Computed values

When an N(Ga)2(Al) dangling-bond defect near the interfaces of Si3N4 with the polar faces of Al0.25Ga0.75N (0.8 Å into the Al0.25Ga0.75N from interface 2, the N face, (000-1), of Al0.25Ga0.75N against Si3N4, total charge +1, reaction: N-H + H on an anion → bare N + H2) is calculated with hybrid DFT (HSE06) (remark: one path at one site in one model; an end point may not be fully relaxed; the path dips below its start; not checked against measurements), the EIS relative to isolated DB⁰ + H2(g) + h⁺ at the Al0.25Ga0.75N VBM is -6.19 eV.